We ran r2SCAN+rVV10 on CsLiUTe3 (Cmcm, No. 63) and found that its sizes of spin moments (with spin-orbit coupling, U) is 2.06 μB and its net spin moment (with spin-orbit coupling) is 1.92 μB per formula unit.

We ran r2SCAN+rVV10 on Rb3NaU2Se6 (C2/m, No. 12) and found that its sizes of spin moments (with spin-orbit coupling, U) is 1.90 μB and its net spin moment (with spin-orbit coupling) is 3.77 μB per formula unit.

When Cs2HgCoCl6 (Fm-3m, No. 225) is calculated with r2SCAN+U+rVV10, the sizes of spin moments (with spin-orbit coupling, Co) is 2.65 μB.

We ran r2SCAN+U on LiTl2V3F12 (R-3m, No. 166) and found that its sizes of spin moments (with spin-orbit coupling, V) is 1.51 μB and its net spin moment (with spin-orbit coupling) is 6.00 μB per formula unit.

We ran r2SCAN+U on RbIn2PuI6 (R3) and found that its sizes of spin moments (with spin-orbit coupling, Pu) is 4.77 μB and its net spin moment (with spin-orbit coupling) is 4.86 μB per formula unit.

When Ra3Tc2O9 (R-3m, No. 166) is calculated with DFT (r2SCAN), the sizes of spin moments (with spin-orbit coupling, Tc) is 0.48 μB and the net spin moment (with spin-orbit coupling) is 1.98 μB per formula unit.

We ran DFT (r2SCAN) on Pd6PtCu (P4/mmm, No. 123) and found that its sizes of spin moments (with spin-orbit coupling, Pt) is 0.24 μB and its net spin moment (with spin-orbit coupling) is 1.52 μB per formula unit.

When MnSnRuO6 (P4_2nm, No. 102) is calculated with r2SCAN+U, the sizes of spin moments (with spin-orbit coupling, Mn) is 2.75 μB, the sizes of spin moments (with spin-orbit coupling, Ru) is 1.17 μB and the net spin moment (with spin-orbit coupling) is 1.01 μB per formula unit.

When HfCo3B (Pm-3m, No. 221) is calculated with DFT (r2SCAN), the sizes of spin moments (with spin-orbit coupling, Co) is 0.69 μB.

When Pa4H15 (I-43d, No. 220) is calculated with DFT (r2SCAN), the sizes of spin moments (with spin-orbit coupling, Pa) is 0.70 μB and the net spin moment (with spin-orbit coupling) is 4.73 μB per formula unit.

We ran DFT (r2SCAN) on Mn2FeIr9 (P4/mmm) and found that its sizes of spin moments (with spin-orbit coupling, Mn) is 3.43 μB and its sizes of spin moments (with spin-orbit coupling, Fe) is 3.18 μB.

When ScNiRhAu (Pmmm) is calculated with DFT (r2SCAN), the sizes of spin moments (with spin-orbit coupling, Ni) is 0.52 μB, the sizes of spin moments (with spin-orbit coupling, Rh) is 0.22 μB and the net spin moment (with spin-orbit coupling) is 0.58 μB per formula unit.

We ran r2SCAN+rVV10 on Tl2MnV2Se6 (C2/m, No. 12) and found that its sizes of spin moments (with spin-orbit coupling, Mn) is 3.65 μB, its sizes of spin moments (with spin-orbit coupling, V) is 1.81 μB, its sizes of spin moments (with spin-orbit coupling, Se) is 0.13 μB and its net spin moment (with spin-orbit coupling) is 7.03 μB per formula unit.

We ran DFT (r2SCAN) on CoPt5 (Amm2) and found that its sizes of spin moments (with spin-orbit coupling, Co) is 2.29 μB.

When MgMnPt2 (P4/mmm) is calculated with DFT (r2SCAN), the sizes of spin moments (with spin-orbit coupling, Mn) is 4.04 μB.

We ran DFT (r2SCAN) on Fe4RhIr3 (Pmmm, No. 47) and found that its sizes of spin moments (with spin-orbit coupling, Fe) is 3.36 μB.

When K2Cu2NpTe4 (C2/m, No. 12) is calculated with r2SCAN+rVV10, the sizes of spin moments (with spin-orbit coupling, Np) is 3.18 μB.

We ran r2SCAN+U on TlIn2PuCl6 (P2_1/c, No. 14) and found that its sizes of spin moments (with spin-orbit coupling, Pu) is 4.55 μB and its net spin moment (with spin-orbit coupling) is 4.85 μB per formula unit.

When Rb2LaPuO6 (Fm-3m, No. 225) is calculated with DFT (r2SCAN), the sizes of spin moments (with spin-orbit coupling, Pu) is 1.09 μB.

We ran r2SCAN+U+rVV10 on RbBiVI6 (P312, No. 149) and found that its sizes of spin moments (with spin-orbit coupling, V) is 2.69 μB.

When CeZnTl (P6_3/mmc, No. 194) is calculated with DFT (r2SCAN), the sizes of spin moments (with spin-orbit coupling, Ce) is 1.14 μB.

When CaNpTiO6 (P-31c, No. 163) is calculated with DFT (r2SCAN), the sizes of spin moments (with spin-orbit coupling, Np) is 0.93 μB and the net spin moment (with spin-orbit coupling) is 0.94 μB per formula unit.

When Tl3Sc2PuS6 (C2/m, No. 12) is calculated with DFT (r2SCAN), the sizes of spin moments (with spin-orbit coupling, Pu) is 4.49 μB.

We ran r2SCAN+U+rVV10 on MnAmI6 (C2/m, No. 12) and found that its sizes of spin moments (with spin-orbit coupling, Mn) is 4.55 μB and its sizes of spin moments (with spin-orbit coupling, Am) is 5.69 μB.